Computed values

Task: estimate the HSE result for a Mg-for-Sr substitution in tetragonal O<sub>3</sub>SrTi (1 in 8).
Answer: substitution energy E<sub>sub</sub> 2.94 eV

Q: What does AM05 give for a Ca-for-K substitution in HfK<sub>2</sub>O<sub>6</sub>Ta (Fm-3m) (1 in 8)?
A: The density of states N(E) averaged over approximately E<sub>F</sub> ± 0.4 eV is 0.410 states/eV per atom.

Q: What does mTASK give for a neutral vacancy on the Cs sublattice (site 3 of 3) in ordered Cs<sub>1.5</sub>Rb<sub>0.5</sub>CdPb (Pm) (32-atom cell)?
A: The net magnetic moment of the simulation cell (spin only) is 1.005 μB and the largest local spin magnetic moment μ<sub>spin</sub> is 0.185 μB.

Q: What does MS-B86bl give for the (10-10) facet of Hf<sub>6</sub>P<sub>2</sub>Pt (P-62m) (12.7 Å film)?
A: The electron work function is 3.72 eV.

Q: What does r2SCAN+SOC give for the (001) surface of Ta3Al (Cmcm) (4.7 Å film)?
A: The electron work function is 4.78 eV.

Q: What does r²SCAN give for neutral Cu in an interstitial position in F<sub>6</sub>GaNaSn (P312) (27-atom cell)?
A: The net magnetic moment of the simulation cell (spin only) is 1 μB and the largest local spin magnetic moment μ<sub>spin</sub> is 0.449 μB.

Q: What does r²SCAN give for CoFe<sub>5</sub>Pd<sub>3</sub>Pt (Pmm2)?
A: The density of states N(E) averaged over approximately E<sub>F</sub> ± 0.4 eV is 0.712 states/eV per atom, the spin polarization P close to the Fermi level is -65.49 %, the largest local spin magnetic moment μ<sub>spin</sub> is 3.312 μB and the mixing enthalpy with respect to Pmmm Fe<sub>5</sub>CoPt<sub>4</sub> and Pmmm Fe<sub>5</sub>CoPd<sub>4</sub> is -0.212 meV per atom.

Q: What does HSE give for a Zn-for-Si substitution in CuSiY (P6<sub>3</sub>/mmc) (1 in 8)?
A: The density of states N(E) averaged over approximately E<sub>F</sub> ± 0.4 eV is 0.323 states/eV per atom.

Q: What does r²SCAN give for a thin (0001)-oriented layer of CoRu<sub>4</sub> (about 11 Å thick ({111} on the underlying cubic axes)) (remark: doubtful)?
A: The total magnetic moment per atom is 0.35 μB/atom.

Task: estimate the MACE-MPA-0 (machine-learned potential) result for CaMgP (I4/mmm).
Answer: Hill shear modulus 40.23 GPa, VRH Young's modulus 95.82 GPa, C<sub>11</sub> 97.62 GPa, C<sub>12</sub> 35.34 GPa, C<sub>13</sub> 21.16 GPa and C<sub>33</sub> 114.4 GPa

Q: What does r²SCAN give for the (110) surface of Ir3Co4Pt (P4mm) (3.7 Å film)?
A: The E<sub>surf</sub> is 2.50 J/m2.

Task: estimate the HSE06+D3(BJ) result for La<sub>4</sub>MoS<sub>2</sub>SeTe<sub>8</sub> (Cm) (remark: doubtful).
Answer: density of states N(E) averaged over approximately E<sub>F</sub> ± 0.4 eV 0.256 states/eV per atom

Q: What does r²SCAN give for B<sub>2</sub>CNi<sub>2</sub>Y (I4/mmm)?
A: The density of states N(E) averaged over approximately E<sub>F</sub> ± 0.2 eV is 0.482 states/eV per atom.

Q: What does r²SCAN give for a Bi-for-Ge substitution in Ge<sub>2</sub>Nb (P3<sub>2</sub>12) (1 in 18)?
A: The unit-cell parameter a is 5.027 Å, the cell length c is 6.826 Å, the average bond length at the dopant site (10 nearest neighbors) is 2.903 Å and the change in cell volume per atom is 2.688 %.

Task: estimate the PET-OMat-S (machine-learned potential) result for AsHf<sub>4</sub>Ir (P4/mcc).
Answer: C<sub>44</sub> 59.12 GPa, Poisson's ratio (Hill) 0.311, isotropic aggregate V<sub>P</sub> 3.892 km s⁻¹, shear sound speed (polycrystalline) 2.039 km s⁻¹ and elastic Debye temperature θ<sub>D</sub> 251.3 K

Task: estimate the HISS result for the (001) facet of Ge<sub>2</sub>LaRh (Cmcm) (8.7 Å film).
Answer: calculated band gap 0.00 eV

Q: What does PET-OMat-S (machine-learned potential) give for the (100) facet of Al<sub>3</sub>P<sub>2</sub>Sb (Imm2) (12.1 Å film)?
A: The E<sub>surf</sub> is 0.67 J/m2.

Q: What does GAM give for Ir substituting for V in D022 VPt3 (I4/mmm) (20% Ir)?
A: The density of states N(E) averaged over approximately E<sub>F</sub> ± 0.4 eV is 1.003 states/eV per atom, the spin polarization P close to the Fermi level is 30.21 %, the net magnetic moment of the simulation cell (spin only) is 2.879 μB and the largest local spin magnetic moment μ<sub>spin</sub> is 1.071 μB.

Q: What does HSE give for the (110) facet of AgMg<sub>2</sub>Y (F-43m) (5.0 Å film) (remark: doubtful: it includes the strain energy of another functional's geometry)?
A: The E<sub>surf</sub> is 0.90 J/m2.

Task: estimate the r²SCAN result for As<sub>2</sub>Rh<sub>2</sub>Y (P4/nmm).
Answer: unit-cell parameter a 4.212 Å and cell length c 9.934 Å

Q: What does WC give for LaLuO<sub>3</sub> (P6<sub>3</sub>/mmc) (remark: doubtful: it includes the strain energy of another functional's geometry)?
A: The formation energy from the elements is -3.61 eV/atom.

Q: What does r²SCAN give for the (11-20) facet of BaLiP (P-6m2) (13.1 Å film)?
A: The VBM depth below vacuum is 2.77 eV.

Task: estimate the WC result for a thin (0001)-oriented layer of La<sub>2</sub>PPd<sub>6</sub> (about 11 Å thick (on the ordered crystal's own axes), with Pt for the outermost Pd).
Answer: electron work function 4.46 eV

Q: What does HSE give for the (100) surface of Pt2GeBi (Pbcm) (7.8 Å film)?
A: The electron work function is 4.27 eV.